First-principles data

Crystal, Space group, Case, Theory, Remark, Result
Al4BSb2As3, "Imm2, orthorhombic", -, PBE0@PBE, -, calculated band gap 1.46 eV
WMoSeTe3, "Cm, monoclinic", "neutral antisite selenium on the tungsten sublattice (next to 3 Se and 3 Te), 24-atom simulation cell, with respect to the elemental phases", SevenNet-0 (machine-learned potential), doubtful: it includes the strain energy of another functional's geometry, defect formation energy 1.82 eV
rhombohedral elemental bismuth (11-20), "R-3m, rhombohedral", 11.4 Å thick, DFT (PBEsol), doubtful, density of states within about 0.2 eV of the Fermi level 0.124 states/eV per atom
K5Ca2P3, "I4/mmm, tetragonal", -, DFT (PBEsol), -, energy of formation -0.60 eV per atom